| Crystal | Symmetry | Case | Functional | Result | expt. |
|---|---|---|---|---|---|
| ordered Ga0.8In0.2As0.4Sb0.6 | #44 | - | r²SCAN | calculated density 5.489 g/cm3; avg. NN distance rNN 2.546 Å; unit-cell edge length a 4.262 Å; cell parameter along the b axis 21.36 Å; lattice constant c 6.039 Å; mean bond length between the In site and its 4 nearest neighbours 2.716 Å | - |
| ordered Hg0.6Zn0.4Te | #8 | - | HSE | calculated density 6.971 g/cm3; avg. NN distance rNN 2.716 Å; unit-cell edge length a 14.98 Å; cell parameter along the b axis 4.516 Å; lattice constant c 11.07 Å; angle between the a and c axes of the conventional cell 119.4 deg | - |
| Sc4ZrLi5 | #123 | - | r²SCAN | calculated density 2.441 g/cm3; avg. NN distance rNN 2.990 Å; unit-cell edge length a 3.462 Å; lattice constant c 17.36 Å; mean bond length between the Li site and its 8 nearest neighbours 3.001 Å | - |
| BiSeBr (bismuth selenide bromide) | #11 | - | HSE06+D3 | calculated density 6.226 g/cm3; avg. NN distance rNN 2.875 Å; unit-cell edge length a 6.439 Å; cell parameter along the b axis 4.150 Å; lattice constant c 7.344 Å; angle between the a and c axes of the conventional cell 90.85 deg | BiSeBr (Pnma): density = 6.94 g/cm³ (298 K, X-ray) |
| ordered GaSCl0.5I0.5 | #25 | - | rev-vdW-DF2 | calculated density 4.251 g/cm3; avg. NN distance rNN 2.485 Å; unit-cell edge length a 3.602 Å; cell parameter along the b axis 5.046 Å; lattice constant c 7.865 Å; mean bond length between the Ga site and its 6 nearest neighbours 2.521 Å | - |
| GaScO3 | R3m | - | GGA-PBEsol | calculated density 4.670 g/cm3; avg. NN distance rNN 2.025 Å; unit-cell edge length a 3.300 Å; lattice constant c 18.40 Å; mean bond length between the Sc site and its 5 nearest neighbours 2.000 Å | - |
| PdTe (palladium monotelluride) | #225 | biaxial ε∥ = +1.5%, (001) plane | r²SCAN | calculated density 8.790 g/cm3; avg. NN distance rNN 2.766 Å; minimum distance from Pd to its nearest neighbors 2.766 Å; longest Pd–X distance (X = first-shell neighbor) 2.827 Å; lattice strain perpendicular to the (001) planes -0.703 % | unstrained PdTe (kotulskite, nickeline type, P63/mmc): density = 9.18 g/cm³ |
| cubic barium zirconium oxide | #221 | biaxial ε∥ = -2%, (110) plane | r²SCAN | calculated density 6.343 g/cm3; avg. NN distance rNN 2.245 Å; minimum distance from Zr to its nearest neighbors 2.061 Å; longest Zr–X distance (X = first-shell neighbor) 2.096 Å; lattice strain perpendicular to the (110) planes 1.371 % | unstrained BaZrO3 (cubic, Pm-3m): density = 6.26 g/cm³ (theoretical (X-ray) density) |
| Br (elemental bromine) | #69 | - | HSE06+D3 | calculated density 3.324 g/cm3; avg. NN distance rNN 2.285 Å; unit-cell edge length a 4.400 Å; cell parameter along the b axis 7.384 Å; lattice constant c 9.826 Å; average distance from the Br site to the atoms in its nearest-neighbour shell 2.285 Å | Br2 (orthorhombic, Cmce): density = 4.05 g/cm³ (123 K) |
| Zr4TaC4 | #87 | - | r²SCAN | calculated density 7.808 g/cm3; avg. NN distance rNN 2.212 Å; unit-cell edge length a 7.299 Å; lattice constant c 4.741 Å; mean bond length between the Ta site and its 4 nearest neighbours 2.228 Å | - |
| AsN9 | #148 | - | HSE06+D3 | calculated density 2.127 g/cm3; avg. NN distance rNN 1.237 Å; unit-cell edge length a 7.419 Å; lattice constant c 19.75 Å; mean bond length between the As site and its 3 nearest neighbours 1.909 Å | - |
| KAuSe2O8 | P-1 | - | GGA-PBEsol | calculated density 3.956 g/cm3; avg. NN distance rNN 1.782 Å; unit-cell edge length a 4.377 Å; cell parameter along the b axis 5.855 Å; lattice constant c 9.193 Å; mean bond length between the Se site and its 4 nearest neighbours 1.682 Å | - |
| MgCePt2P2 | P-3m1 | - | r²SCAN | calculated density 9.441 g/cm3; avg. NN distance rNN 2.565 Å; unit-cell edge length a 4.096 Å; lattice constant c 7.464 Å; mean bond length between the Pt site and its 3 nearest neighbours 2.376 Å | - |
| Au6InSn | #187 | - | r²SCAN | calculated density 15.67 g/cm3; avg. NN distance rNN 2.940 Å; unit-cell edge length a 5.905 Å; lattice constant c 4.968 Å; mean bond length between the Au site and its 12 nearest neighbours 2.982 Å | - |
| Sr6AgPt | P3 | - | r²SCAN | calculated density 3.802 g/cm3; avg. NN distance rNN 3.044 Å; unit-cell edge length a 7.585 Å; lattice constant c 21.79 Å | - |
| TaVAu4Ni2 | #21 | - | r²SCAN | calculated density 15.46 g/cm3; avg. NN distance rNN 2.763 Å; unit-cell edge length a 5.558 Å; cell parameter along the b axis 7.904 Å; lattice constant c 5.561 Å; mean bond length between the Au site and its 12 nearest neighbours 2.785 Å | - |